Task: estimate the DFT-PBE result for CdSSe4Zn4 (space group #44) (applied [001]–[100] shear of +3.6%).
Answer: electron effective mass 0.10 electron masses

Task: estimate the DFT-PBEsol result for Br2ClNa (space group #123).
Answer: electron effective mass 0.30 electron masses

Task: estimate the r2SCAN+rVV10 result for the gallium scandium oxide GaSc3O6 (space group #146) ((0001)-plane biaxial strain: +2%, cell clamped out of plane).
Answer: electron effective mass 1.89 electron masses

Q: What does DFT-PBE give for a sheet of BiInSeTe2?
A: The electron effective mass is 0.27 electron masses.

Q: What does PBE+D3(BJ) give for LiBiCl4 (space group C2/m)?
A: The electron effective mass is 0.78 electron masses.

Q: What does r2SCAN+D3(BJ) give for Ga5Al3Se8 (space group P3m1) (-1% biaxial strain in the (0001) plane)?
A: The electron effective mass is 0.59 electron masses.

Q: What does optB86b-vdW+U give for the barium strontium hafnium oxide BaSrHf2O6 (space group #225)?
A: The electron effective mass is 0.47 electron masses.

Q: What does r2SCAN+D3(BJ) give for the potassium lithium telluride KLiTe (space group #129) ((001)-plane biaxial strain: +3%, cell clamped out of plane)?
A: The electron effective mass is 0.27 electron masses.

Q: What does DFT-PBEsol give for the yttrium indium aluminum nitride Y6InAlN8 (space group #111)?
A: The electron effective mass is 0.28 electron masses.

Q: What does DFT-PBEsol give for N8Si3Ti3 (space group #146)?
A: The electron effective mass is 1.62 electron masses.

Q: What does DFT-PBEsol give for the scandium niobium oxide ScNbO4 (space group #115) (remark: doubtful)?
A: The electron effective mass is 0.59 electron masses.

Task: estimate the DFT-PBE result for GeHfO4 (space group #119).
Answer: electron effective mass 0.52 electron masses

Task: estimate the r2SCAN+D3(BJ) result for S2Sb2Te (space group #109).
Answer: electron effective mass 1.32 electron masses

Task: estimate the DFT (LDA) result for GeN8Si3Zn4 (space group #81) ((110) plane strained biaxially by +0.8%).
Answer: electron effective mass 0.31 electron masses

Task: estimate the DFT-PBEsol result for the barium scandium hafnium oxide BaSc2HfO6 (space group #123) (in the BaAl2HfO6 lattice).
Answer: electron effective mass 0.47 electron masses

Q: What does DFT (LDA) give for the rubidium lutetium sulfide RbLuS2 (space group #166)?
A: The electron effective mass is 0.50 electron masses.

Task: estimate the DFT-PBEsol result for Cd2S6SeTeZn6 (space group #6) ((100)-plane biaxial strain: +3%, cell clamped out of plane).
Answer: electron effective mass 0.11 electron masses

Q: What does DFT-PBE give for the lithium titanium molybdenum oxide Li2TiMoO6 (space group #146) ((11-20)-plane biaxial strain: +3%, cell clamped out of plane) (remark: doubtful)?
A: The electron effective mass is 2.79 electron masses.

Task: estimate the DFT-PBE result for Pb2ZrTiO6 (space group P4/mmm) (at 12 GPa) (remark: doubtful).
Answer: electron effective mass 0.74 electron masses

Q: What does DFT-PBEsol give for the barium zirconium titanium oxide Ba2ZrTiO6 (space group #123) ((001) plane strained biaxially by -2.4%)?
A: The electron effective mass is 0.56 electron masses.

Task: estimate the DFT-PBE result for TiO2 (space group Fm-3m) (on the lattice of HfO2).
Answer: electron effective mass 0.93 electron masses
When unstrained TiO2 (anatase, I41/amd) is measured, the electron mass is 1 m_e (approximate).

Q: What does DFT-r2SCAN give for the yttrium tantalum oxide YTaO4 (space group #115) (remark: doubtful)?
A: The electron effective mass is 0.74 electron masses.

Q: What does DFT-PBEsol give for TiSi4C5 (space group P3m1)?
A: The electron effective mass is 1.18 electron masses.

Q: What does DFT-PBE give for the aluminum tantalum niobium oxide Al2TaNbO8 (space group #30) ((100) plane strained biaxially by +1.5%)?
A: The electron effective mass is 1.10 electron masses.

Q: What does PBE+D3 give for the magnesium cadmium zinc telluride MgCdZn2Te4 (space group #6) ((001) plane strained biaxially by -1.5%)?
A: The electron effective mass is 0.10 electron masses.

Task: estimate the DFT-PBEsol result for BGaP2 (space group #156) (remark: doubtful: the gap is so narrow that the bands may be inverted).
Answer: electron effective mass 0.32 electron masses

Task: estimate the DFT-PBE result for InGaO3 (space group R-3) (-2.4% uniaxial strain along [1-100]).
Answer: electron effective mass 0.18 electron masses

Q: What does DFT-r2SCAN give for Ge2SbScTe5 (space group #156)?
A: The electron effective mass is 0.37 electron masses.

Q: What does vdW-DF-cx give for the calcium zinc tin oxide CaZnSn2O6 (space group #146)?
A: The electron effective mass is 0.24 electron masses.

Q: What does DFT-PBEsol give for HfO8SiZr2 (space group #82) (remark: doubtful)?
A: The electron effective mass is 2.70 electron masses.

Q: What does DFT-PBE give for Pb3HfTi2O9 (space group Cmmm) (remark: doubtful)?
A: The electron effective mass is 0.77 electron masses.

Task: estimate the DFT-PBEsol result for GaAl2As3 (space group Imm2) (-2.4% uniaxial strain along [100]) (remark: doubtful).
Answer: electron effective mass 0.32 electron masses